Computed values

1. Li3Mg in Pm-3m, lattice fixed to that of MgGa3: MVS theoretical band gap 0.00 eV
2. ULi6O6 in R-3m, +3% biaxial (0001) strain at constant perpendicular cell length: DFT-PBEsol (remark: without LO-TO splitting) highest phonon wavenumber at q = 0 (without LO–TO splitting) 682 1/cm